MACE-MPA-0 (machine-learned potential) gives BaCa3O4 (space group C2/m) a wavenumber of the lowest-lying optical phonon at the Brillouin zone centre (negative if imaginary) of 97.53 cm-1.

MACE-MPA-0 (machine-learned potential) gives ZrSnO4 (space group Cmmm) (-1% biaxial strain in the (010) plane) a wavenumber of the lowest-lying optical phonon at the Brillouin zone centre (negative if imaginary) of 115.2 cm-1.